α-GaN, lithium replacing gallium next to oxygen replacing nitrogen (Li(Ga)–O(N)), charge +1, spin 1, about C1 symmetry, nucleus: Ga with 4 N at 1.92 to 1.95 Å, 1.95 Å from the atom with the most spin by r2SCAN on HSE06 geometries (remark: the isotropic part lacks core polarization; in a test radical the isotropic part was over 25% off the all-electron value) -> isotropic hyperfine parameter a(⁶⁹Ga) -51.1 MHz, ⁶⁹Ga anisotropic hyperfine parameter b (A∥ = a + 2b) 0.99 MHz